DFT results

At the r²SCAN+rVV10 shifted to the HSE06 gap level, C8H18Cl6N10P6 (P-1) shows a RI at 589 nm (vibration direction 26° from b) of 1.74, a refractive index (589 nm, 53° from c) of 1.76 and a refractive index for 589 nm light polarised at an angle of 43° to the a-axis of 1.76.
At the r²SCAN shifted to the HSE06 gap level, lutetium scandate (P6₃/mmc, No. 194) shows a refractive index for 589 nm light polarised normal to the c axis of 1.97 and a refractive index for 589 nm light polarised parallel to the c-axis of 1.96.
According to r²SCAN+rVV10 shifted to the HSE06 gap, NH₄OCN (P4/nmm, No. 129) has a refractive index for 589 nm light polarised normal to the c axis of 1.48 and a refractive index for 589 nm light polarised parallel to the c-axis of 1.88.
At the r²SCAN+U+rVV10 shifted to the HSE06 gap level, C₆H₁₂K₂MnN₈O₁₆ (P-1, No. 2) shows a refractive index for 589 nm light polarised at an angle of 37° to the a-axis of 1.49, a refractive index at 589 nm normal to the ac plane of 1.95 and a refractive index (589 nm, 48° from c) of 2.28.
At the r²SCAN+U shifted to the HSE06 gap level, AlW₃O₈ (P-1, No. 2) shows a refractive index (589 nm, 23° from c) of 2.53, a RI at 589 nm (vibration direction 35° from b) of 2.63 and a refractive index for 589 nm light polarised at an angle of 32° to the a-axis of 3.17.
According to r²SCAN+rVV10 shifted to the HSE06 gap, Cs₂Tl₃InBr₆ (C2/m, No. 12) has a refractive index (589 nm, 23° from c) of 2.09, a refractive index for 589 nm light polarised at an angle of 35° to the a-axis of 2.10 and a real part of the refractive index for E ∥ b at 589 nm of 2.10.
At the r²SCAN shifted to the HSE06 gap + SOC level, BiSbTe₃ (P2₁/m, No. 11) shows a real part of the refractive index for E ∥ b at 589 nm of 4.84, a refractive index (589 nm, 36° from c) of 4.98 and a refractive index for 589 nm light polarised at an angle of 25° to the a-axis of 5.33.
According to r²SCAN+rVV10 shifted to the HSE06 gap, C7H6ClNO3S (P21/c) has a refractive index for 589 nm light polarised at an angle of 53° to the a-axis of 1.75, a real part of the refractive index for E ∥ b at 589 nm of 1.92 and a refractive index (589 nm, 26° from c) of 2.04.
According to r²SCAN shifted to the HSE06 gap, Th₂N₂Te (I4/mmm, No. 139) has a refractive index for 589 nm light polarised normal to the c axis of 3.21 and a refractive index for 589 nm light polarised parallel to the c-axis of 2.94.
According to r²SCAN shifted to the HSE06 gap, Ag₃SbI₂F₆ (C2/m, No. 12) has a refractive index for 589 nm light polarised at an angle of 33° to the a-axis of 1.86, a real part of the refractive index for E ∥ b at 589 nm of 1.92 and a refractive index (589 nm, 36° from c) of 1.99.
At the r²SCAN+U shifted to the HSE06 gap level, MgZnMn₂O₆ (R3, No. 146) shows a refractive index for 589 nm light polarised normal to the c axis of 2.48 and a refractive index for 589 nm light polarised parallel to the c-axis of 2.37.
According to r²SCAN shifted to the HSE06 gap, AgMgRuF₆ (P-31c, No. 163) has a refractive index for 589 nm light polarised normal to the c axis of 1.63 and a refractive index for 589 nm light polarised parallel to the c-axis of 1.60.
According to r²SCAN shifted to the HSE06 gap, Na(H₂SeO₃)(HSeO₃) (Pc, No. 7) has a real part of the refractive index for E ∥ b at 589 nm of 1.64, a refractive index for 589 nm light polarised at an angle of 3° to the a-axis of 1.75 and an index of refraction at 589 nm almost perpendicular to the ab-plane of 1.79.
According to r²SCAN+rVV10 shifted to the HSE06 gap, KLaSiSe₄ (P2₁, No. 4) has an index of refraction at 589 nm almost perpendicular to the ab-plane of 2.39, a real part of the refractive index for E ∥ b at 589 nm of 2.47 and a refractive index for 589 nm light polarised at an angle of 6° to the a-axis of 2.51.
According to r²SCAN+U+rVV10 shifted to the HSE06 gap, Tl₂FeCl₂F₂ (C2/m, No. 12) has an index of refraction at 589 nm almost perpendicular to the ab-plane of 2.02, a real part of the refractive index for E ∥ b at 589 nm of 2.06 and a refractive index for 589 nm light polarised at an angle of 6° to the a-axis of 2.07.
At the r²SCAN+rVV10 shifted to the HSE06 gap level, C₂₆H₃₄N₂O₄S₄ (P-1, No. 2) shows a refractive index for 589 nm light polarised at an angle of 5° to the a-axis of 1.36, a refractive index (589 nm, 46° from c) of 1.75 and a refractive index (589 nm, 44° from c) of 3.35.
At the r²SCAN+U shifted to the HSE06 gap level, BaCoO₂ (P3₁21, No. 152) shows a refractive index for 589 nm light polarised normal to the c axis of 2.03 and a refractive index for 589 nm light polarised parallel to the c-axis of 2.04.
At the r²SCAN+rVV10 shifted to the HSE06 gap level, CsRb₂CdBr₅ (I4/mcm, No. 140) shows a refractive index for 589 nm light polarised normal to the c axis of 1.76 and a refractive index for 589 nm light polarised parallel to the c-axis of 1.78.
At the r²SCAN shifted to the HSE06 gap level, K2GeS6O21 (P-3) shows a refractive index for 589 nm light polarised normal to the c axis of 1.57 and a refractive index for 589 nm light polarised parallel to the c-axis of 1.58.
At the r²SCAN shifted to the HSE06 gap level, Mg₂AlCr₃S₈ (R-3m, No. 166) shows a refractive index for 589 nm light polarised normal to the c axis of 2.70 and a refractive index for 589 nm light polarised parallel to the c-axis of 2.64.
At the r²SCAN+rVV10 shifted to the HSE06 gap level, tantalum trisulfide (P2₁/m, No. 11) shows a refractive index for 589 nm light polarised at an angle of 16° to the a-axis of 3.30, a real part of the refractive index for E ∥ b at 589 nm of 3.56 and a refractive index (589 nm, 34° from c) of 5.22.
According to r²SCAN+rVV10 shifted to the HSE06 gap, C₆H₆As₂Cl₄N₂ (P-1, No. 2) has a refractive index for 589 nm light polarised at an angle of 30° to the a-axis of 1.83, a refractive index (589 nm, 27° from c) of 1.99 and a RI at 589 nm (vibration direction 31° from b) of 2.07.
At the r²SCAN shifted to the HSE06 gap level, CuBeP (P4/nmm, No. 129) shows a refractive index for 589 nm light polarised normal to the c axis of 4.21 and a refractive index for 589 nm light polarised parallel to the c-axis of 4.07.
According to r²SCAN shifted to the HSE06 gap, lithium tetrahydroberyllate (I-42m, No. 121) has a refractive index for 589 nm light polarised normal to the c axis of 1.67 and a refractive index for 589 nm light polarised parallel to the c-axis of 1.70.
At the r²SCAN+U shifted to the HSE06 gap level, triuranium octoxide (Ama2, No. 40) shows a na(589 nm) of 2.28, a real part of the refractive index for E ∥ b at 589 nm of 2.26 and a refractive index for 589 nm light polarised parallel to the c-axis of 2.35.
At the r²SCAN shifted to the HSE06 gap + SOC level, Ac(OH)₂I (P2₁/m, No. 11) shows a refractive index for 589 nm light polarised at an angle of 14° to the a-axis of 2.00, a real part of the refractive index for E ∥ b at 589 nm of 2.01 and a refractive index (589 nm, 11° from c) of 2.05.
At the r²SCAN shifted to the HSE06 gap + SOC level, Rb3NbPoSe3 (R3m) shows a refractive index for 589 nm light polarised normal to the c axis of 2.62 and a refractive index for 589 nm light polarised parallel to the c-axis of 2.92.
At the r²SCAN+rVV10 shifted to the HSE06 gap level, KCaTaS₄ (P2₁/m, No. 11) shows an index of refraction at 589 nm almost perpendicular to the ab-plane of 2.25, a real part of the refractive index for E ∥ b at 589 nm of 2.30 and a refractive index for 589 nm light polarised at an angle of 7° to the a-axis of 2.36.
According to r²SCAN shifted to the HSE06 gap, KLiSnF₄ (P2₁/m, No. 11) has a refractive index (589 nm, 52° from c) of 1.57, a refractive index for 589 nm light polarised at an angle of 31° to the a-axis of 1.62 and a real part of the refractive index for E ∥ b at 589 nm of 1.72.
According to r²SCAN+U+rVV10 shifted to the HSE06 gap, CsHgMoCl6 (P312) has a refractive index for 589 nm light polarised normal to the c axis of 1.91 and a refractive index for 589 nm light polarised parallel to the c-axis of 1.84.
According to r²SCAN shifted to the HSE06 gap + SOC, bismuth scandate (Pnma, No. 62) has a na(589 nm) of 2.52, a real part of the refractive index for E ∥ b at 589 nm of 2.55 and a refractive index for 589 nm light polarised parallel to the c-axis of 2.59.
According to r²SCAN+rVV10 shifted to the HSE06 gap, Cs₃AcU₂S₉ (P-3m1, No. 164) has a refractive index for 589 nm light polarised normal to the c axis of 1.90 and a refractive index for 589 nm light polarised parallel to the c-axis of 3.00.